Calculated properties

* NbW3S7Se (P3m1), +1.5% biaxial strain in the (0001) plane: optB88-vdW calculated band gap 0.00 eV
* Al3N2P (Cmc21, no. 36), fixed Ga3N2P cell: HSE12s calculated band gap 3.62 eV
* Cu3AsSe4 (P-43m), -2% uniaxial strain along [001]: HSE calculated band gap 0.00 eV; vs expt.: unstrained Cu3AsSe4 (I-42m): band gap 0.88 eV (298 K)
* Sn4ZrS10 (P-3m1, no. 164): HSE calculated band gap 1.82 eV